We ran DFT-r2SCAN on tetragonal Mn1 Ni4 (No. 87) and found that its width of the hyperbolic range of photon energy is 0.00 eV, its chroma C* is 4, its lightness L* is 84, its redness a* is 0.00, its yellowness b* is 4 and its least plasma energy over polarisations is 5.53 eV.
We ran DFT-r2SCAN on a (10-1) slab of monoclinic Ag2 Ge1 S3 (No. 14) and found that its surface energy is 0.3 J/m².